Simulation summary

formula & case & functional & remark & X-ray absorption onset E$_{onset}$ at the O K edge (0.25 Mb criterion) [eV] & spectral centroid E$_{c}$ of the oxygen K-edge absorption in the range 528 to 548 eV [eV] & energy position of peak 1 of 3 in the O K-edge X-ray absorption near-edge structure [eV] & position of the 2nd of 3 oxygen K-edge absorption peaks [eV] & O K-edge absorption peak energy (3rd of 3 peaks) [eV] \\
\hline
a-InGaZnO$_{4}$ obtained at a quenching rate of 3 K ps⁻¹ & O atom (of a hydroxyl; neighbours Ga at 1.95 Å (which has 5 O), In at 2.14 Å (6 O); H at 0.982 Å; 0.98 Å from the defect) at interstitial H (charge +1; as a hydroxyl; nearest metals Ga at 2.3 Å, Ga at 2.7 Å, In at 2.8 Å, Zn at 2.9 Å and In at 3.0 Å), smeared by 1 eV, energy axis anchored to the peak position measured for ZnO & r2SCAN with half a core hole & such values missed their lab check; a learned potential made the glass; includes a lasting rearrangement of the glass & 533.32 & 540.36 & 534.9 & 539.1 & 540.8 \\